Computed values

compound; space group; system; functional; remark; result; observed
Ba3TaSn2O9; P4/mmm; neutral Ta interstitial, 30-atom cell, from the pure elements; DFT (PBEsol); -; formation energy 4.15 eV; -
EuCdSn; P63mc; -; DFT (PBEsol); -; "degree of spin polarisation around E_F 93.51 %; largest on-site spin moment 6.860 Bohr magnetons"; -
MgCd2Te3; P3m1; P incorporated on the Te sublattice (P_Te) (site 5 of 6), 1/18 substitution; SevenNet-0+D3(BJ) (machine-learned potential); -; substitutional energy 1.09 eV; -
high-pressure clinoenstatite (magnesium metasilicate); C2/c; -; DFT-LDA; -; "calculated largest energy gap near the Fermi level 4.736 eV; calculated energy gap between occupied and unoccupied states 4.736 eV"; MgSiO3 (enstatite, Pbca): band gap 8.8 eV (300 K, normal-incidence specular reflectance)
SnGe2Si9; Cm; neutral native Sn interstitial (Sn_i), 36 atoms per supercell; r2SCAN meta-GGA; -; calculated energy gap between occupied and unoccupied states 0.000 eV; -
Ge2ZrF8; C2/m; sheet, 3 layers thick; HSE06 hybrid DFT; doubtful; direction-averaged hole mass m_h (harmonic mean) 1.696 mₑ; -
Ga6NP3As2; P1; Te substituting for P (site 1 of 3), 1 in 6; HSE06 hybrid DFT; -; calculated energy gap between occupied and unoccupied states 0.000 eV; -
Pd3Cu2; P4/mmm; -; r2SCAN meta-GGA; -; V/N 13.6 A^3/atom; -
β-lithium orthotantalate; -; S incorporated on the O sublattice (S_O) (site 4 of 4), 1/16 substitution; DFT (PBEsol); -; substitutional energy 3.84 eV; -
GdCuS2; P21/c; -; HSE06 hybrid DFT; -; calculated energy band gap 1.95 eV; -
(11-20) TiTa2WN4 surface; P3m1; d_slab = 4.3 Å; DFT (PBEsol); -; DOS near E_F (about ±0.2 eV) 0.841 states/eV per atom; -
(010) YSc2Hf3N6 surface; C2/m; d_slab = 4.8 Å; HSE06 hybrid DFT; -; workfunction 2.77 eV; -